compound & symmetry & system & method & remark & vertical emission energy if radiative (hole capture at charge -2) [eV] \\
\hline
monoclinic hafnium oxide & #14 & vacancy–F complex (V(O)–F(O)), on the O site with 4 Hf neighbours at a mean 2.20 Å and the O site with 3 Hf neighbours at a mean 2.08 Å, net spin 0 μB at charge -1 and 1 μB at charge -2 & HISS & a lower electronic state was found; the host also self-traps holes; such values missed their lab check & 5.47 \\